Computed values

| Crystal | Space group | Functional | Remark | Minimum W–neighbor distance d_min [angstrom] |
|---|---|---|---|---|
| cubic WO3 | #221 | r²SCAN | doubtful | 1.904 |
| WN | C2/m | GGA-PBEsol | - | 2.069 |